Calculated properties

We ran r2SCAN+D4 on ordered Rb₀.₅Na₀.₅CdP in P4mm, #99 (remark: doubtful) and found that its static relative permittivity is 17.7.
We ran PBEsol on Sr2Ca4P3At3 in C2/m and found that its static relative permittivity is 12.9.
When GaAsO₄ in F4̄3m, #216 is calculated with r2SCAN+D3(BJ), the static relative permittivity is 5.0.
We ran PBEsol on Na2CdZn3AlGaSe8 in P1 (on the lattice of Na2CdZn3AlGaS8) and found that its static relative permittivity is 10.0.